DFT results

According to PET-OMat-S (machine-learned potential), CaRu$_2$CP (100) (Cmcm) (7.5-Å-thick slab) has a surface energy σ of 1.55 J m-2.